First-principles data

CsCl-type RhSc / r²SCAN / magnetic moment 0.0 μB per atom
intermetallic ZrAuGa (P-6m2) / r2SCAN+rVV10 / volume 18 Å³ per atom
zinc-blende BeS (F-43m) / r2SCAN+rVV10 / magnetic moment 0.0 μB per atom
CFI-type SiO2 at 250 K and 1 bar, 10% CF4 in N2 / our DFT code (PBE-D4) / selectivity 34.9
gadolinium nickel arsenide GdNi4As2 (P4_2/mnm) / r²SCAN / density 9.17 g/cm³ / energy above competing phases 11 meV/atom / cohesive energy 4.68 eV/atom / states at Fermi level 0.73 per eV per atom
Cu2SO4 (Fddd) / r2SCAN+D4 / formation energy -1.0 eV per atom; vs expt.: formation enthalpy -748 kJ/mol (298.15 K)
Nb5AlSn3 (Cmcm) / r²SCAN / volume 19 Å³ per atom
titanium niobium germanide Ti2Nb3Ge3 (P3) / r²SCAN (remark: the magnetic order is undecided) / magnetic moment 0.0 μB per atom
barium yttrium nickel oxide BaY2NiO5 (P4/mbm), (101) facet, spin-restricted / r²SCAN / ionization energy 3.7 eV
Mg ZIF with F at position 2 and H at 4 and 5 / our DFT code (PBE-D4) / density 0.743 g/cm³ / largest sphere that fits 12.2 Å
intermetallic Li5Pt2 (Cmmm) / GGA-PBE / magnetic moment 0.0 μB per atom
CaB2C2 (I4/mcm) / the study of doping limits (r2SCAN+rVV10, against HSE06's band edges) / p-type doping limit above the valence-band top -0.24 eV / n-type doping limit below the conduction-band bottom -1.97 eV
praseodymium iron boride PrFeB4 (Pbam) / r²SCAN (remark: 4f moments left out) / magnetic moment 0.3 μB per atom
silver zinc bromide Ag2ZnBr4 (Fd-3m), ion: Ag, by: vacancy, directions: 3 / r2SCAN+rVV10 (on a learned potential's structures, which DFT didn't relax again where its forces were small, with any size correction from that potential's own relaxations) / migration barrier for Ag by vacancies in all three directions 0.15 eV
TaC on 2.5 nm HfO2 and 0.5 nm SiO2, oxygen plane with 3 N, contact plane with 2 Hf / PBEsol interface line-up with HSE06 oxide band edges / effective work function 4.13 eV
Ge3WN6 (P-31m), no spin / r2SCAN+rVV10 / density 6.78 g/cm³ / cohesive energy 5.12 eV/atom
GaSb doped to 10^19.72 cm⁻³ with beryllium and grown at 700 °C with the anion chemical potential a fraction 0.8 of the way from the anion-poor to the anion-rich limit / HSE (33% exact exchange) defect energies in mass action / log10 of the holes per cm³ 19.72 / log10 of the compensating charge per cm³ 16.46 / log10 of the solubility per cm³ 20.20 / supersaturation -0.246 eV
full-Heusler TiRu2Si / r²SCAN / density 8.72 g/cm³ / energy above competing phases -141 meV/atom / cohesive energy 6.45 eV/atom
Rh(111)-supported Cu3Au / VASP (RPBE) / lowest exchange energy with the second layer 0.48 eV / height of OH above the scaling line -0.28 eV / overpotential of oxygen reduction 1.29 V / overpotential of hydrogen evolution 0.12 V
intermetallic AcPd2Al (Cmcm) / r²SCAN / magnetic moment 0.0 μB per atom
TlZrTeSe (P3m1) / r2SCAN+rVV10 / volume 30 Å³ per atom
lithium silver oxide LiAgO2 (C2/m) / r2SCAN+rVV10 / density 5.75 g/cm³ / energy above competing phases 35 meV/atom / cohesive energy 3.51 eV/atom
Hf2SnN MAX phase (P63/mmc), (10-12) surface / r²SCAN / surface energy 1.4 J/m²
negatively charged NV center in diamond with three cap silicon atoms / VASP (HSE06) / zero-field splitting D 2927 MHz / rhombic splitting E 1.79 MHz / contact coupling a of ¹³C at C1 102 MHz / dipolar coupling b of ¹³C at C1 28.2 MHz
barium iron tin oxide Ba2FeSnO6 (I4/mmm) / r2SCAN+U / formation energy -2.3 eV per atom
Si: silicon with 1 Na added and 3 Si removed, in charge state −1, structure 7e6770 / r²SCAN / energy from the start -2.75 eV
Zn3P2O8 (P-1) / r²SCAN / formation energy -2.1 eV per atom; vs expt.: Zn3P2O8 (phase not stated): formation enthalpy -2892 kJ/mol (298 K)
hexagonal BaBr2 / r2SCAN+U ΔSCF, scaled to measurement / estimated energy of Eu²⁺'s lowest 4f-5d absorption 3.29 eV
K2Zn3S4 (Ibam) / r²SCAN / density 3.26 g/cm³ / energy above competing phases -4 meV/atom / cohesive energy 3.14 eV/atom
(101)-oriented PON surface (I2_12_12_1) / r²SCAN / surface energy 1.3 J/m²
sodium titanium chloride Na2TiCl6 (P-31m), (0001) facet / r2SCAN+rVV10 / ionization energy 8.3 eV
LaThPbAs (P4/nmm) / r²SCAN / volume 32 Å³ per atom